Q: What does r²SCAN give for orthorhombic ordered Mg₀.₅Zn₀.₅Te (space group Pmc2₁, No. 26)?
A: The volume is 31.2 Å³ per atom.

Q: What does GGA-PBEsol give for tetragonal intermetallic PtPdAgGa (space group P4mm, No. 99) (on the lattice of PtPdAgAl)?
A: The resistivity from phonons at 300 K (in the basal plane) is 4.782 μΩ cm, the resistivity from phonons at 300 K (along c) is 3.558 μΩ cm, the electron-phonon coupling constant λ is 0.172 and the electrons' mean free path at 300 K is 29.24 nm.